Computed values

- orthorhombic MgZr₃Ir₂NiIn₂ [Amm2, no. 38]: mBEEF density of states within about 0.2 eV of the Fermi energy 0.597 states/eV per atom
- Sr2TiNbO6 [I4/m]: DFT (PBEsol) density of states within about 0.2 eV of the Fermi energy 0.211 states/eV per atom
- Nb3Au2 [I4/mmm], -1.5% uniaxial strain along [001]: AM05 density of states within about 0.2 eV of the Fermi energy 0.670 states/eV per atom
- Sr4Rh3P [Pmm2]: hybrid DFT (HSE06) density of states within about 0.2 eV of the Fermi energy 0.316 states/eV per atom
- V5MnSi2 [P-4m2], -0.75% uniaxial strain along [001]: AM05 density of states within about 0.2 eV of the Fermi energy 0.719 states/eV per atom
- CoNiPd2 [P-6m2]: DFT (LDA) density of states within about 0.2 eV of the Fermi energy 1.463 states/eV per atom, spin polarization ratio near the Fermi energy -78.53 %, max. atomic spin moment m_s 1.877 Bohr magnetons
- AuAg4CuSn4 [Pm], at 4 GPa: DFT (PBEsol) density of states within about 0.2 eV of the Fermi energy 0.312 states/eV per atom
- monoclinic AuSi₄Sb₂ [C2/m, no. 12]: DFT (LDA) density of states within about 0.2 eV of the Fermi energy 0.342 states/eV per atom
- rhombohedral RhCu₃Al₃ [R3m, no. 160]: DFT (r2SCAN) density of states within about 0.2 eV of the Fermi energy 0.380 states/eV per atom
- corundum-type Ti₂O₃ [R-3c, no. 167]: DFT (PBEsol) density of states within about 0.2 eV of the Fermi energy 0.558 states/eV per atom
- MnPt2Co [I4/mmm]: r²SCAN-L (remark: not the ground state) density of states within about 0.2 eV of the Fermi energy 0.844 states/eV per atom, Fermi velocity averaged over the Fermi surface 3.382 10⁵ m/s, spin polarization ratio near the Fermi energy 5.56 %, max. atomic spin moment m_s 3.569 Bohr magnetons
- hexagonal SnNi₅ [P-62m, no. 189]: hybrid DFT (HSE06) (remark: doubtful: the cell isn't fully relaxed) density of states within about 0.2 eV of the Fermi energy 0.315 states/eV per atom, spin polarization ratio near the Fermi energy -13.98 %, max. atomic spin moment m_s 0.850 Bohr magnetons
- orthorhombic PdAu₅Cu₄ [Cmmm, no. 65]: HSEsol density of states within about 0.2 eV of the Fermi energy 0.199 states/eV per atom
- tetragonal Ca₂MoO₄ [I4/mmm, no. 139]: DFT (r2SCAN) density of states within about 0.2 eV of the Fermi energy 0.339 states/eV per atom
- ZrNb2Mn [P4/mmm], +3% uniaxial strain along [110]: AM05 density of states within about 0.2 eV of the Fermi energy 0.973 states/eV per atom, Fermi velocity averaged over the Fermi surface 3.452 10⁵ m/s
- Sn2Pb7Si [Cm]: DFT (LDA) density of states within about 0.2 eV of the Fermi energy 0.212 states/eV per atom
- 1T-TaS₂: rev-vdW-DF2 density of states within about 0.2 eV of the Fermi energy 0.493 states/eV per atom, Fermi velocity averaged over the Fermi surface 5.331 10⁵ m/s, polycrystalline shear modulus in the Voigt-Reuss-Hill approximation 36.53 GPa, Hill-averaged Young's modulus 87.84 GPa, elastic tensor component C11 176.1 GPa, elastic tensor component C12 32.56 GPa
- tetragonal Y₂NiZn [P4/mmm, no. 123]: r²SCAN+rVV10 density of states within about 0.2 eV of the Fermi energy 0.578 states/eV per atom, Fermi velocity averaged over the Fermi surface 4.590 10⁵ m/s
- Ir7Ni2 [P-31m]: DFT (LDA) density of states within about 0.2 eV of the Fermi energy 1.275 states/eV per atom
- cubic Y₂AuMg [Fm-3m, no. 225], -2% biaxial strain in the (111) plane: DFT (r2SCAN) density of states within about 0.2 eV of the Fermi energy 0.669 states/eV per atom, Fermi velocity averaged over the Fermi surface 4.237 10⁵ m/s, E_strain 8.187 meV atom⁻¹, avg. in-plane stress (+ = tension) -2.701 GPa
- tetragonal RuRh₈ [I4/mmm, no. 139]: MS2 density of states within about 0.2 eV of the Fermi energy 1.023 states/eV per atom
- TaCo2 [Fd-3m], -4.5% uniaxial strain along [111], other dimensions held: DFT (r2SCAN) (remark: doubtful: the cells may be in different spin or electronic states, so their differences needn't come from the stated change) density of states within about 0.2 eV of the Fermi energy 1.149 states/eV per atom, spin polarization ratio near the Fermi energy -38.84 %, max. atomic spin moment m_s 1.082 Bohr magnetons
- BiTe [Fm-3m]: DFT (r2SCAN) density of states within about 0.2 eV of the Fermi energy 0.779 states/eV per atom, Fermi velocity averaged over the Fermi surface 12.13 10⁵ m/s
- rhombohedral HfZn₃Ga₃ [R-3m, no. 166], -0.5% biaxial strain in the (0001) plane: r²SCAN+SOC density of states within about 0.2 eV of the Fermi energy 0.250 states/eV per atom, E_strain 0.640 meV atom⁻¹, avg. in-plane stress (+ = tension) -1.187 GPa
- tetragonal ZrTi₂Si₂ [P4/mbm, no. 127], -3% uniaxial strain along [001], other dimensions held: DFT (PBEsol) density of states within about 0.2 eV of the Fermi energy 0.727 states/eV per atom, E_strain 9.834 meV atom⁻¹, uniaxial stress (+ tensile, − compressive) -6.841 GPa
- cubic HfWMn₄ [F-43m, no. 216], on the lattice of TiWMn4: WC density of states within about 0.2 eV of the Fermi energy 1.523 states/eV per atom
- tetragonal YSc₂Ga₂N₅ [I4/mmm, no. 139], on the lattice of YSc2In2N5: DFT (r2SCAN) density of states within about 0.2 eV of the Fermi energy 0.028 states/eV per atom
- cubic Hf₃Pb [Pm-3n, no. 223]: DFT (LDA) density of states within about 0.2 eV of the Fermi energy 1.265 states/eV per atom
- tetragonal HfTiSi [P4/nmm, no. 129]: HISS density of states within about 0.2 eV of the Fermi energy 0.577 states/eV per atom
- orthorhombic V₅In [Cmmm, no. 65]: DFT (r2SCAN) density of states within about 0.2 eV of the Fermi energy 0.748 states/eV per atom, polycrystalline shear modulus in the Voigt-Reuss-Hill approximation 76.80 GPa, Hill-averaged Young's modulus 200.1 GPa, Poisson's ratio (Voigt–Reuss–Hill average) 0.303, polycrystalline longitudinal elastic wave velocity v_l 6.200 km s⁻¹, transverse sound velocity v_t of the polycrystalline aggregate 3.298 km s⁻¹
- cubic Rb₂CuNiF₆ [Fm-3m, no. 225]: DFT (PBEsol) density of states within about 0.2 eV of the Fermi energy 0.206 states/eV per atom, spin polarization ratio near the Fermi energy 98.11 %, max. atomic spin moment m_s 1.293 Bohr magnetons
- monoclinic VZnCd₂Sn₃ [C2/m, no. 12]: HSE12 (remark: not the ground state) density of states within about 0.2 eV of the Fermi energy 0.335 states/eV per atom, spin polarization ratio near the Fermi energy -5.32 %, max. atomic spin moment m_s 2.804 Bohr magnetons